(0 1 0) orthorhombic Fe5As surface (Cmmm, no. 65), t_film = 5.9 Å by HSE06 → magnetic moment 2.4 μB/atom